At the DFT (PBEsol) level, orthorhombic Pt3NiCo2Fe2 (space group Fmmm) shows an energy of mixing from FeCoNi2 and FeCoPt2 in the P4/mmm structure of 7.500 meV/atom, a Poisson's ratio (Hill average) of 0.284, a longitudinal speed of sound in a polycrystal of 5.261 km/s, a transverse speed of sound in a polycrystal of 2.889 km/s and an elastic Debye temperature of 411.7 K.